DFT results

ZrBaAs2 (P63/mmc, #194) by vdW-DF2 => density of states within about 0.2 eV of the Fermi level 0.184 states/eV per atom
Pb7La3 (Cmmm, #65) by PET-OMat-S (machine-learned potential) => volume 31.5 Å³ per atom
Pt7Cr (I4/mmm, #139) by MACE-MPA-0 (machine-learned potential) => volume 15.3 Å³ per atom
Zr2FeCo2 (Immm) by SevenNet-l3i5 (machine-learned potential) => volume 15.7 Å³ per atom